With r²SCAN on r²SCAN+rVV10 geometries, we obtain for a surface Mo atom (bonded to 10 Mo, and to Si of the adsorbate; 0.1 Å above the adsorbate-free surface's top heavy atom) beside reacted SiHCl3 (split into SiH (on Mo) and 3 × Cl (on Mo)) on adsorbate-free Mo(110) (surface coverage 0.89 nm⁻²) (remark: other products may be lower) a Bader charge of Mo (ground state) of 0.10 e and a Bader charge of Mo (with the core hole, counting its charge) of -0.35 e.